{"formula": "TiIn2Sn", "sg": "I4/mmm, #139", "xc": "DFT-r2SCAN", "remark": "the magnetic order is undecided", "maximum magnetic moment on an individual atom [Bohr magnetons]": 0.42, "μ_0M_s [T]": 0.00, "absolute spin polarisation at the Fermi level [%]": 0.00, "ferromagnetic stabilization energy relative to the lowest competing magnetic order [meV per magnetic atom]": 0.0}
{"formula": "KYP2O7", "sg": "P21/c", "case": "(001) surface", "xc": "r2SCAN+rVV10", "specific surface energy [J/m²]": 0.55}
{"formula": "Gd2Mg2O5", "sg": "Pnnm, #58", "xc": "DFT-r2SCAN", "formation energy per atom [eV atom⁻¹]": -3.27}
{"formula": "ScMoCrMn3", "sg": "P63mc, #186", "xc": "DFT-r2SCAN", "cell volume per atom [Å^3/atom]": 15.0}
{"formula": "PdRu2O4", "sg": "Pm, #6", "xc": "DFT-r2SCAN", "calculated density [g/cm³]": 7.89, "decomposition energy (negative if stable) [meV atom⁻¹]": 146, "E_coh [eV atom⁻¹]": 4.88, "density of states at the Fermi level [per eV per atom]": 0.46}
{"formula": "MgSc2O4", "sg": "Fd-3m, #227", "case": "spin-restricted", "xc": "DFT-r2SCAN", "cell volume per atom [Å^3/atom]": 11.9}
{"formula": "NiTe7O15", "sg": "P1", "xc": "HSE06+D3", "cell volume per atom [Å^3/atom]": 15.1}
{"formula": "La2Mg3Ge3", "sg": "R-3m, #166", "xc": "DFT-r2SCAN", "magnetization M [μB per atom]": 0.00}
{"formula": "LaBiFe2O6", "sg": "Pmc21, #26", "xc": "DFT-r2SCAN", "G-modulus [GPa]": 73, "E-modulus [GPa]": 192}
{"formula": "CoInTeO5", "sg": "P21/m", "xc": "r2SCAN+U+rVV10", "magnetization M [μB per atom]": 0.00}
{"formula": "BaCdO2", "sg": "I-42d, #122", "xc": "DFT-r2SCAN", "calculated density [g/cm³]": 6.37, "decomposition energy (negative if stable) [meV atom⁻¹]": 99, "E_coh [eV atom⁻¹]": 4.15}
{"formula": "Ga3Ge2", "sg": "Cmce, #64", "xc": "DFT-r2SCAN", "formation energy per atom [eV atom⁻¹]": 0.07}
{"formula": "AgGa4P3Se2", "sg": "R3m, #160", "xc": "r2SCAN+rVV10", "cell volume per atom [Å^3/atom]": 21.9}
{"formula": "CaHg3As6O18Br2", "sg": "P-1, #2", "xc": "r2SCAN+rVV10", "G-modulus [GPa]": 34, "E-modulus [GPa]": 91}
{"formula": "KNaBaMgI6", "sg": "Cc", "xc": "DFT-r2SCAN", "magnetization M [μB per atom]": 0.00}
{"formula": "RuIrSn6", "sg": "P63/mmc, #194", "xc": "DFT-r2SCAN", "cell volume per atom [Å^3/atom]": 26.2}